DFT results

formula  symmetry  method  result
Pt₃Ni₁₃  Amm2  r2SCAN meta-GGA  absolute local spin moment on Ni including SOC 0.88 μB; absolute local spin moment on Pt including SOC 0.36 μB; net spin moment with SOC 11.49 μB per formula unit
Hf3FePd12  P4/mmm  r2SCAN meta-GGA  absolute local spin moment on Fe including SOC 3.67 μB